{"formula": "triclinic C7H8O2Te", "sg": "P-1", "xc": "rVV10", "incompressibility [GPa]": 13}